C8H20Cl4Se2Sn in P21/c, at 0.5 GPa | HSE06+D3(BJ) | calculated E$_g$: 3.70 eV
Ba3Hf2Se7 in I4/mmm | PET-OMat-S (machine-learned potential) (remark: without LO-TO splitting) | top zone-centre optical mode: 214 1/cm